DFT results

compound  case  functional  remark  result
amorphous InGaZnO₄  O atom (of a hydroxyl; neighbours Zn at 2.07 Å (which has 5 O), In at 2.30 Å (5 O); H at 0.971 Å; 0.97 Å from the defect) at interstitial H (charge -1; as a hydroxyl; nearest metals Zn at 2.4 Å, Ga at 2.4 Å, Zn at 2.5 Å, In at 2.7 Å and In at 2.8 Å)  HSE06 ΔSCF on r2SCAN geometries  a learned potential made the glass; metals trap two of the electrons, and in HSE06 such forms are almost never as stable as charge +1; without the cell's charged background, about 0.2 eV higher per unit of positive charge  XPS chemical shift ΔE_b of the O 1s level relative to its mean in the defect-free film 0.57 eV
elementary step BH₂OH* + * → BHOH* + H* on Mo(111)  -  harmonic transition-state theory on rev-vdW-DF2  this method missed its lab check on barriers  decadic logarithm of the forward rate coefficient in s⁻¹ at 200 °C 12.0; decadic logarithm of the forward rate coefficient in s⁻¹ at 300 °C 12.2; decadic logarithm of the forward rate coefficient in s⁻¹ at 400 °C 12.4; lg(k_rev/s⁻¹) at 300 °C, site-normalised, unit coverages 9.4; log₁₀ of the surface reaction probability per collision from the gas phase at 300 °C 0.0
SiF₄ on the TiN(111) surface passivated by 1 ML of oxygen in the next nitrogen lattice sites, a third of it O-H groups and the rest bare O  molecular adsorbate, areal density 1.08 nm⁻²  rev-vdW-DF2  not checked against measurements; an idealized termination  adsorption energy, negative when adsorption is favourable -0.44 eV
α-cristobalite SiO2(101) with 2.4 OSiMe3 and 2.4 OH per nm²  recoil ejection of H from the surface, H recoil perpendicular to and away from the surface, outermost site, 1 H–C surface bond, cell area 1.63 nm², 0 K  RPBE on r2SCAN geometries  not checked against measurements  single-point removal energy of neutral H with no geometry optimization 4.75 eV
Si(100)-(2×1), with one H on each dimer atom  band of the antisymmetric B-Cl stretch of Cl bonded to B (one mode per cell) at the reacting site after the step Si-H* + BCl3 → Si-BCl2* + HCl, 1.2 nm² cell  PBEsol  not checked against measurements; the product may have lower forms; rough, from few k-points  sum of the two in-plane components of the infrared intensity per cell 230 km/mol
gas-phase reaction Hf(MeCp)2Me(OMe) + H2O → Hf(MeCp)Me(OH)(OMe) + MeCpH  -  transition-state theory on PBE0-D3(BJ)  not checked against measurements; the barrier from the reactants' complex may be much higher  lg(k′/s⁻¹) at 200 °C and 100 Pa coreactant partial pressure, pseudo-first-order -5.6; lg(k′/s⁻¹) at 300 °C and 100 Pa coreactant partial pressure, pseudo-first-order -4.3; lg(k′/s⁻¹) at 400 °C and 100 Pa coreactant partial pressure, pseudo-first-order -3.3
W at the symmetric [1-210] tilt grain boundary with (20-21) boundary plane in hcp Ru  solute replacing Ru at 3.5 Å from the GB plane, coverage of 1 atom per 0.72 nm²  r2SCAN  this method missed its lab check  E_seg vs. substitutional solute in bulk Ru (E_seg < 0: segregation favored) -0.04 eV
O_i in a stack of amorphous SiO₂ between Mo(110) electrodes at 1.8 excess O per square nanometre  interface 1, 7.6 Å from the electrode's outermost plane, within the amorphous SiO₂, 8.9×10¹³ per cm²  HSE06  one site in one model; the defect moves or rebonds away from this site; includes another atom's leaving its site  defect charge state q at the Fermi level of the electrode -2 e; number of electrons transferred from the defect to the electrode (Bader) -0.95; shortest bond length of the O atom, to Si 1.57 Å; Bader effective charge of the O atom (negative = electrons gained) -1.68 e